PET-OMAD-S (machine-learned potential) predicts that Sc4Sb4Se3S (I4mm) has a mean atomic volume of 22.0 Å³/atom.
DFT-PBEsol predicts that a (10-10)-oriented surface of RhCo2NiAl4 (R-3m, no. 166) (film thickness 5.9 Å) has a mean density of states in a window of roughly ±0.2 eV centred on EF of 0.432 states/eV per atom and a maximum local spin moment of 0.001 μB.